Simulation summary

compound & space group & case & theory & remark & ionisation energy [eV] & experiment \\
\hline
Al1 As3 Ga2 (010) & Imm2 & t_film = 18.1 Å & r2SCAN+D3(BJ) & - & 5.4 & - \\
S5 Se3 Sn4 & Pm & 2D form, N = 2 layers & DFT-LDA & doubtful & 6.2 & - \\
Ge2 S1 Te1 (010) & Cm & t_film = 6.0 Å & GGA-PBEsol & - & 4.8 & - \\
BiSbSe3 & R3m & sheet, 1 layer & PBE+D3(BJ) & doubtful & 5.7 & - \\
Hg3 Se1 Te4 Zn2 (11-20) & R3m & t_film = 8.8 Å & GGA-PBEsol & - & 5.1 & - \\
Mg1 O2 Zn1 (010) & Pmc21 & t_film = 5.6 Å & GGA-PBEsol & - & 5.4 & - \\
N3 Sc2 Y1 (110) & I4/mmm & t_film = 9.3 Å & HSE & - & 3.7 & - \\
hafnium germanate (HfGeO4) & Cmmm & (010) slab, t_film = 6.7 Å & GGA-PBE & - & 7.4 & - \\
InGaSSe & - & sheet & optB86b-vdW & doubtful & 6.0 & - \\
As2 In3 P1 (11-20) & P3m1 & t_film = 6.4 Å & GGA-PBE & - & 4.9 & - \\
ferroelectric lithium niobate (11-20) & R3c & t_film = 7.7 Å & GGA-PBE & - & 7.1 & - \\
low cristobalite (silica) & - & (001) slab, t_film = 5.3 Å & HSE06@PBE & - & 9.2 & SiO2 (amorphous): ionisation energy = 9.4 eV \\
monoclinic gallium oxide (100) & - & t_film = 17.9 Å & GGA-PBEsol & - & 7.1 & - \\
Pb3 Se2 Te1 (010) & C2/m & t_film = 20.2 Å & GGA-PBE & - & 4.7 & - \\
Bi1 Sb3 Se3 Te3 & - & 2D form & r²SCAN & - & 5.2 & - \\
wurtzite gallium nitride (10-10) & - & t_film = 5.5 Å & GGA-PBEsol & - & 5.8 & GaN (P63mc): ionisation energy = 7.5 eV (p-type; sum of electron affinity and band gap) \\
orthorhombic ZnGeN2 & Pna21 & (010) surface, 9.6 Å film & GGA-PBEsol & - & 6.0 & - \\
indium sulfide (In2S3) & - & 2D form & GGA-PBE & - & 6.9 & - \\
strontium hydride (SrH2) & - & slab cut parallel to the (001) plane, ca. 14 Å thick, outermost hydrogen exchanged for fluorine & GGA-PBE & - & 4.1 & - \\
Mo1 O1 Se1 (001) & P213 & t_film = 5.6 Å & r²SCAN & doubtful: the cells may differ in a second way, such as a distortion that only some of them made, so their differences needn't come from the stated change & 4.9 & - \\
Al1 As1 B1 Sb1 (11-20) & R3m & t_film = 7.8 Å & r2SCAN+D3(BJ) & - & 4.9 & - \\
Pt2 S3 Se3 Sn1 & Cm & 2D form, N = 2 layers & HSE06@PBE & doubtful & 5.9 & - \\
hafnium disulfide (HfS2) & - & Vac_{Hf}^× in a sheet, 36 atoms per supercell & HSE06@PBE & - & 7.0 & - \\
Al1 Ga1 P2 & - & slab cut parallel to the (11-20) plane, around 8 Å thick, {110} surface in the parent cubic setting, substitutional As on the outermost P sites & GGA-PBEsol & - & 5.2 & - \\